Calculated properties

When Cu2FeSnS4 (I-42m) is calculated with DFT (LDA) (remark: not the ground state), the electronic density of states near the Fermi level (within about 0.2 eV) is 0.449 states/eV per atom, the spin polarization near E_F is -38.55 % and the maximum spin magnetic moment on a single atom is 2.902 μ_B.